Simulation summary

Crystal & Space group & Functional & Mean atomic volume [Å^3/atom] \\
\hline
Au2AgK3As2 & C2/m & DFT (r2SCAN) & 28 \\
Zn5S4Se & I-4 & DFT (r2SCAN) & 20 \\
Ga2AgPt & Pmc21 & optPBE-vdW & 18 \\
HgTl2Se2 & Pbam & DFT (PBEsol) & 29 \\